DFT results

monoclinic Nb₃SbO₁₀ in No. 8
functional: r²SCAN
remark: doubtful: it includes the strain energy of another functional's geometry
mixing energy relative to Sb₂O₅ and Nb₂O₅ in the Cmcm structure: 14.93 meV/atom